When the CoNiZn2(110) surface (space group Fm-3m) (film thickness 8.0 Å) is calculated with PBEsol+DMFT, the largest screened d-shell local moment in the paramagnetic phase is 0.935 Bohr magnetons, the instantaneous d-shell moment (maximum over sites) is 1.486 Bohr magnetons and the effective mass enhancement is 2.628. We ran r²SCAN on the TaNb2W2Si10(001) surface (space group Fmmm) (film thickness 11.4 Å) and found that its WF is 4.39 eV. When the N_i (q = 0) defect in Pd2Te3 (space group R-3) (40-atom supercell, Pd-rich conditions) is calculated with r2SCAN+SOC (remark: doubtful: it includes the strain energy of another functional's geometry), the E_form is 2.75 eV. Measurements on YbSn3 (Pm-3m) find a formation enthalpy of -42.1 kcal/mol (AuCu3 type). We ran BEEF-vdW on YbSn3 (space group Pm-3m) (remark: doubtful: it includes the strain energy of another functional's geometry) and found that its formation enthalpy is -0.41 eV/atom. When a (100) slab of K2CaBr4 (thickness ≈ 12 Å, indices referred to the ordered cell, Cl substituted for the outermost Br) is calculated with rev-vdW-DF2, the conduction band minimum below the vacuum level is 1.98 eV. We ran r²SCAN on the (100) surface of Ba3In2Ge2 (space group Immm) (6.7 Å film) and found that its surface energy γ is 0.70 J/m^2. When a (10-10) slab of BaSr (ca. 11 Å thick, outermost barium exchanged for europium) is calculated with GGA-PBEsol, the magnetic moment per atom is 1.24 μB per atom. We ran HSE on the Ni_Pb (q = 0) defect (7-fold site) in La4Ni3Pb4 (space group R3) (cell size N_atoms = 33) and found that its DOS within ~0.4 eV of E_F is 0.546 states/eV per atom. We ran TASK on the Sn3GeO8(010) surface (space group Immm) (film thickness 9.9 Å) and found that its ionization energy is 7.36 eV. When MgHf3ZrN5 (space group Cm) is calculated with r²SCAN, the ρ_calc is 10.53 g cm⁻³, the ⟨d_NN⟩ is 2.214 Å, the unit-cell edge length a is 10.06 Å, the lattice parameter b is 4.487 Å, the c-axis length is 7.116 Å and the conventional unit cell angle β is 134.9 °. When C3Sn3Si2 (space group Cm) is calculated with PBEsol+D3(BJ) (remark: doubtful: it includes the strain energy of another functional's geometry), the formation enthalpy is 0.55 eV/atom. When the (11-20) surface of CaMgCu2P2 (space group P-3m1) (7.9 Å film) is calculated with r²SCAN, the ionization energy is 3.49 eV.